DFT results

When monoclinic NiCo3Si4 (#4) is calculated with PBE+rVV10L (remark: doubtful: the average over energy may be far from the value at the Fermi level itself, and can even change the other way), the density of states within about 0.4 eV of the Fermi level is 0.371 states/eV per atom.